| formula | symmetry | system | method | remark | result |
|---|---|---|---|---|---|
| spinel MgSc2S4(100) on tetragonal Si3Ge(110) [diamond structure (100)], fit 2 | - | - | r²SCAN+rVV10 | - | minimum interfacial distance 2.25 angstrom; interface dipole barrier 1.46 eV |
| Sc3Mn on amorphous ZrO2 | - | - | r²SCAN with HSE06 band edges | a learned potential made the glass; doubtful | barrier height ΦBp 4.33 eV |
| delafossite PtCoO2(0001) on orthorhombic MgB4(100) | - | - | r²SCAN+rVV10 | - | minimum interfacial distance 2.09 angstrom; interface dipole barrier 1.27 eV |
| orthorhombic Y3Ge4(001) on hexagonal SrIn2P2(0001) | - | - | r²SCAN+rVV10 | this method failed a lab check: work of separation | work of separation per unit area 1.59 J m⁻² |
| Pt(001)–PbF2(111) interface | - | - | r²SCAN+rVV10 | - | interface spacing 2.07 angstrom |
| tetragonal ZnF2(110)/cubic InSb(110) | - | - | r²SCAN+rVV10 with HSE06 band edges | - | valence band step from the substrate to the film -4.78 eV; conduction band step from the substrate to the film 1.28 eV |
| cubic RbAu(110)/tetragonal CuGaS2(101) | - | - | r²SCAN+rVV10 with HSE06 band edges | - | valence band step from the substrate to the film 0.230 eV; conduction band step from the substrate to the film -1.77 eV |
| cubic Cs2TeBr6(100) on cubic GaAs(100), fit 3 | - | - | r²SCAN+rVV10 | - | work of separation per unit area 0.250 J m⁻²; minimum interfacial distance 2.64 angstrom; interface dipole barrier -1.40 eV |
| intermetallic Cr2Mn3Ga | P-3m1, no. 164 | treated as non-magnetic | DFT (r2SCAN) | - | ρ_calc 8.39 g/cm^3; atomisation energy per atom 3.02 eV per atom; DOS(EF) 0.429 per eV per atom |
| Pnma CuSbS2(001) on Fm-3m BaO(100) | - | - | r²SCAN+rVV10 | - | work of separation per unit area 0.687 J m⁻²; minimum interfacial distance 1.92 angstrom; interface dipole barrier 1.70 eV |
| hexagonal YCu5(0001) on hexagonal CdS(0001)A, fit 2 | - | - | r²SCAN+rVV10 | - | minimum interfacial distance 2.71 angstrom; interface dipole barrier -0.0595 eV |
| amorphous NbYO4 deposited on 4H-SiC | - | - | DFT (r2SCAN) | a learned potential made the glass | insulator density 4.66 g/cm^3; ε_inf (insulator) 4.00 |
| α-MoGe2(101) on cubic CdS(110) | - | - | r²SCAN+rVV10 | - | minimum interfacial distance 2.33 angstrom; interface dipole barrier -0.315 eV |
| In0.25Al0.1875Ga0.5625As/Al0.875Ga0.125As0.75Sb0.25 heterojunction on a (001) GaAs substrate | - | - | HSE06 with spin–orbit coupling | - | conduction band step from the first layer to the second layer 0.132 eV; valence band step from the second layer to the first layer 0.0168 eV; calculated energy gap of the first layer 1.26 eV; calculated energy gap of the second layer 1.41 eV |
| Pca21 HfO2(100) on P42/mnm MnF2(100) | - | - | r²SCAN+rVV10 | - | work of separation per unit area 0.925 J m⁻²; minimum interfacial distance 2.04 angstrom; interface dipole barrier 0.137 eV |
| BeHf/amorphous HfO2 | - | - | r²SCAN with HSE06 band edges | a learned potential made the glass; doubtful | barrier height ΦBp 4.36 eV |
| hexagonal Pt2B(0001) contact to cuprite Cu2O(111) | - | - | r²SCAN+rVV10 with HSE06 band edges | this method failed a lab check: a barrier's change between two metals on one substrate | barrier height ΦBn 0.969 eV; barrier height ΦBp 0.983 eV |
| bilayer ZrTiSe4 | - | - | r²SCAN+rVV10 | - | perpendicular interlayer spring constant per unit area (k⊥) 63.8 GPa/nm; shear stiffness per unit area 19.6 GPa/nm; interlayer distance between facing atomic planes 3.00 angstrom |
| trigonal La2O3(0001) on tetragonal Sr4As2O(001) | - | - | r²SCAN+rVV10 | - | work of separation per unit area 0.870 J m⁻²; minimum interfacial distance 2.40 angstrom; interface dipole barrier -0.428 eV |
| Pn-3m Cu2O(110) on F-43m LuNiSb(110) | - | - | r²SCAN+rVV10 with HSE06 band edges | - | valence band step from the substrate to the film -1.42 eV; conduction band step from the substrate to the film 0.183 eV |
| rhombohedral NaErS2(10-14)/cubic BaSnO3(110) | - | - | r²SCAN+rVV10 with HSE06 band edges | 4f levels left out | valence band step from the substrate to the film 2.05 eV; conduction band step from the substrate to the film 2.60 eV |
| bilayer with BiTeCl on top of BiClTe | - | - | HSE06 with r²SCAN's spin-orbit shift | - | calculated energy gap of the bottom layer 1.54 eV; calculated energy gap of the top layer 1.54 eV |
| cubic Na2S(111) on cubic Na2Se(111) | - | - | r²SCAN+rVV10 | - | work of separation per unit area 0.693 J m⁻²; minimum interfacial distance 2.78 angstrom; interface dipole barrier -0.0707 eV |
| monoclinic As2Se3(010)/monoclinic BiSe2(100) | - | - | r²SCAN+rVV10 with HSE06 band edges | - | valence band step from the substrate to the film -0.254 eV; conduction band step from the substrate to the film 0.767 eV |